Calculated properties

monoclinic HfO₂(-111) fluorinated to 18.3 F atoms/nm², surface Hf atom (bonded to 3 O and 4 F, and to I of the adsorbate; 1.9 Å below the adsorbate-free surface's top heavy atom) beside reacted HfI4 (split into HfI3 (on F) and I (on Hf)), 0.76 nm⁻² coverage; r²SCAN on r²SCAN+rVV10 geometries (remark: the surface is metastable, as it has a lower form; other products may be lower); Bader charge on Hf in the ground state 2.58 e
amorphous HfO2 between TiN(001) electrodes with 5.2 more O per nm², Hf atom (bonded to 7 O at 2.07 to 2.24 Å and 1 N at 2.73 Å; bonded to the added O; 2.6 Å into the amorphous HfO2 from the electrode's outer plane) at interstitial O (1.8 Å into the amorphous HfO2 from the electrode's outer plane) in a stack; DFT-r2SCAN (remark: one small model of the interface; the stack has a lower, rebuilt form; includes a wider rearrangement of the stack; atoms move off their sites); Bader charge on Hf in the ground state 2.70 e; number of extra electrons on the core-ionised atom in bands within approximately 1 eV of the Fermi level 0.06
hafnium zirconate [No. 7], aluminum-for-hafnium substitution (Al(Hf)), polar orthorhombic phase, Hf and Zr in alternate (001) planes, charge -1, atom: Hf with 7 O at 2.01 to 2.29 Å, 3.7 Å from the defect; DFT-r2SCAN; ground-state Bader charge of Hf 2.65 e; change in Hf Bader charge relative to the perfect crystal -0.01 e
RuAl [Pm-3m], Hf on Ru's site at the top of the slip by [001] on (110); DFT-r2SCAN (remark: this method probably overstates the magnetism); Bader charge of Hf at the site nearest the fault plane 1.39 e; dNN(Hf), site closest to fault plane 2.624 angstrom; Bader charge on Hf in the bulk-like region far from the fault 1.34 e; nearest-neighbor distance of Hf far from the fault 2.784 angstrom